| crystal | case | method | remark | net Ru growth per cycle (400 °C) [atoms/nm²] |
|---|---|---|---|---|
| two-step (AB) thermal ALD of Ru on single-crystal Ru(0001), A = RuO4, B = HCHO | doses: 10 Pa for 2 s then 100 Pa for 10 s, with 5 s purges | a mean-field microkinetic model on RPBE//rev-vdW-DF2 (worse than guessing on published processes) | this model missed its lab check; etching; that may be false, as this functional puts deposition too far uphill; etching may be this functional's error | -1.2 |